r²SCAN run on Gd9Bi5O5 (P4/n) finished: dNN(Gd–O) = 2.24 Å, dNN(Gd–Bi) = 3.16 Å
r2SCAN+rVV10 run on monoclinic strontium tin arsenide (Sr₃Sn₂As₄) (C2/c) finished: dNN(Sn–As) = 2.56 Å, dNN(Sr–As) = 3.09 Å
r²SCAN run on tetragonal yttrium cobalt carbide (YCoC) (P4/mmm) finished: dNN(Co–C) = 1.81 Å, dNN(Y–C) = 2.52 Å
r2SCAN+U run on MgCrP2O7 (P21/c) finished: dNN(P–O) = 1.49 Å, dNN(Mg–O) = 1.94 Å, dNN(Cr–O) = 2.00 Å
r²SCAN run on Tm6Ni2Ga (Immm) finished: distance between nearest nickel atoms = 2.37 Å, dNN(Tm–Ni) = 2.66 Å, dNN(Tm–Ga) = 2.94 Å
r²SCAN run on hexagonal samarium zinc germanide (Sm₂Zn₆Ge₃) (P-62m) finished: distance between nearest zinc atoms = 2.48 Å, dNN(Zn–Ge) = 2.49 Å, dNN(Sm–Ge) = 3.10 Å
r²SCAN run on rhombohedral Ba-Pt-Zn-In compound BaPtZnIn (R3m) finished: dNN(Pt–Zn) = 2.60 Å, dNN(Pt–In) = 2.82 Å, dNN(Ba–In) = 3.50 Å
r2SCAN+U run on monoclinic NiSr₂SbO₆ (C2/m) finished: dNN(Ni–O) = 1.93 Å, dNN(Sb–O) = 1.95 Å, dNN(Sr–O) = 2.53 Å
r²SCAN run on tetragonal yttrium gallium oxide (Y₄Ga₂O) (I4/mmm) finished: dNN(Y–O) = 2.27 Å, dNN(Y–Ga) = 2.98 Å
r2SCAN+rVV10 run on monoclinic cesium cerium chloride (Cs₂CeCl₈) (C2/m) finished: distance between nearest chlorine atoms = 2.03 Å, dNN(Ce–Cl) = 2.59 Å, dNN(Cs–Cl) = 3.49 Å
r2SCAN+rVV10 run on triclinic K₂Se₅S₄ (P1) finished: distance between nearest sulfur atoms = 2.03 Å, dNN(Se–S) = 2.22 Å, distance between nearest selenium atoms = 2.35 Å, dNN(K–Se) = 3.22 Å
r2SCAN+rVV10 run on triclinic Hg₅Sb₂Br₅ (P-1) finished: dNN(Sb–Br) = 2.68 Å, dNN(Hg–Sb) = 2.69 Å, dNN(Hg–Br) = 2.71 Å, distance between nearest mercury atoms = 2.80 Å